DFT results

Q: What does GGA-PBEsol give for neutral Vac_Mo in W3Mo2Si10 (No. 12) (30 atoms/cell) (remark: doubtful: the average over energy may be far from the value at the Fermi level itself, and can even change the other way)?
A: The density of states within about 0.4 eV of the Fermi energy is 0.159 states/eV per atom.

Task: estimate the GGA-PBEsol result for InGaCuO4 (No. 160) (remark: doubtful).
Answer: density of states within about 0.4 eV of the Fermi energy 0.285 states/eV per atom and electron spin polarization in an energy window around EF -56.81 %

Q: What does r²SCAN give for Pd4Sb4Te3Se (No. 146)?
A: The density of states within about 0.4 eV of the Fermi energy is 0.413 states/eV per atom and the mixing enthalpy with respect to P213 PdSbSe and P213 PdSbTe is 8.656 meV/atom.

Task: estimate the GGA-PBEsol result for K4PCl (R-3m) (remark: doubtful).
Answer: density of states within about 0.4 eV of the Fermi energy 0.159 states/eV per atom

Q: What does r²SCAN give for V3B2 (No. 127)?
A: The density of states within about 0.4 eV of the Fermi energy is 0.368 states/eV per atom.

Q: What does r²SCAN+rVV10 give for CuO (No. 131) (remark: doubtful: the average over energy may be far from the value at the Fermi level itself, and can even change the other way)?
A: The density of states within about 0.4 eV of the Fermi energy is 0.572 states/eV per atom.

Q: What does r²SCAN+D3(BJ) give for a neutral H interstitial in TiMoS3Se (P3m1) (24-atom cell) (remark: doubtful: the average over energy may be far from the value at the Fermi level itself, and can even change the other way)?
A: The density of states within about 0.4 eV of the Fermi energy is 0.182 states/eV per atom.

Task: estimate the GGA-PBE result for neutral Vac_In in InGaNAs (No. 160) (28 atoms/cell) (remark: doubtful).
Answer: density of states within about 0.4 eV of the Fermi energy 0.271 states/eV per atom

Q: What does LDA give for Ti6CN5 (No. 2)?
A: The density of states within about 0.4 eV of the Fermi energy is 0.386 states/eV per atom.

Task: estimate the RPBE result for Ti2C (No. 141).
Answer: density of states within about 0.4 eV of the Fermi energy 0.520 states/eV per atom

Q: What does PBE+D3(BJ) give for F_O in α-SnO (No. 129) (1 out of 16)?
A: The density of states within about 0.4 eV of the Fermi energy is 0.068 states/eV per atom.

Q: What does GFN1-xTB (tight binding) give for GeSi6C6Sn (No. 8)?
A: The density of states within about 0.4 eV of the Fermi energy is 0.070 states/eV per atom.

Q: What does GGA-PBE give for Si_As (next to 4 Nb and 2 Ta) in TaNb3As2P2 (No. 25) (doped with 12.5% silicon)?
A: The density of states within about 0.4 eV of the Fermi energy is 0.282 states/eV per atom.

Q: What does GGA-PBE give for ZrTi2N3 (No. 164)?
A: The density of states within about 0.4 eV of the Fermi energy is 0.391 states/eV per atom.

Task: estimate the GGA-PBEsol result for a neutral Au vacancy in Co3Au (Pm-3m) (32-atom cell).
Answer: density of states within about 0.4 eV of the Fermi energy 1.158 states/eV per atom, electron spin polarization in an energy window around EF -75.84 % and max. atomic spin moment ms 1.869 μB

Q: What does r²SCAN give for In substituting for Si in Mn2CdSi (P4/mmm) (25% In)?
A: The density of states within about 0.4 eV of the Fermi energy is 0.593 states/eV per atom, the electron spin polarization in an energy window around EF is -30.75 %, the net μ_spin per cell is 21.73 μB and the max. atomic spin moment ms is 2.843 μB.